| Formula | Case | Theory | Remark | Result |
|---|---|---|---|---|
| dissociation step Ru(CO)$_2$(ad) → Ru(CO)(ad) + CO(ad) on Ru(0001) precovered with 7.9 × 10¹⁴ CO/cm² | slab cell with a surface area of 1.02 nm² | RPBE//rev-vdW-DF2 | an adsorbed state may be short-lived; the barrier may be too high, as the path starts above the reactants' lowest state | E$_{TS}$ − E$_{IS}$, with the adsorbed reactant as initial state 1.34 eV; reverse activation barrier from the separately adsorbed products 0.42 eV |
| the reaction N2* → 2 N* on Rh(111) precovered with 7.0 Cl per nm² | 1.01 nm² cell | RPBE//rev-vdW-DF2 | the layer rearranges into a higher form than its reference, and a lower one may exist | E$_{TS}$ − E$_{IS}$, with the adsorbed reactant as initial state 4.02 eV; reverse activation barrier from the separately adsorbed products 2.07 eV; TS energy vs. gas-phase reactant 4.07 eV |
| NHNH* → 2 NH* on Mo(111) | - | r2SCAN+rVV10//rev-vdW-DF2 | the same calculation in rev-vdW-DF2 missed its lab check | E$_{TS}$ − E$_{IS}$, with the adsorbed reactant as initial state 0.31 eV; TS energy vs. gas-phase reactant -2.98 eV |
| decomposition of surface-bound IrH(CO)$_3$ to surface-bound Ir(CO)$_3$ and hydrogen adatom on Ir(111) | - | rev-vdW-DF2 | this method missed its lab check | E$_{TS}$ − E$_{IS}$, with the adsorbed reactant as initial state 0.12 eV |